First-principles data

| crystal | symmetry | case | method | ionization potential (IP) [eV] |
|---|---|---|---|---|
| K<sub>2</sub>PtC<sub>2</sub> (potassium platinum carbide) | P-3m1 | (11-20) facet, 7.6 Å thick | PBEsol | 2.76 |
| SnGeS<sub>4</sub> | P2/m | 2D form, 2 ML | PBE+D3(BJ) | 6.44 |